DFT results

At the HSE level, oxygen-vacancy–hydrogen complex near the amorphous SiO₂/amorphous InGaZnO₄ interface (model no. 2) (z = 5.7 Å into amorphous SiO₂, with z = 0 at interface 1) (remark: one site in one model; a nearby site is lower; a lower state of another sort isn't counted; not checked against measurements) shows an E_bind of H (isolated-atom reference, positive = stable against loss of the atom), same charge 0 with and without the atom of 1.10 eV and a binding energy Eb referenced to an isolated H atom, positive for a bound state, for the Fermi level at the conduction band minimum of amorphous InGaZnO₄ of 1.68 eV.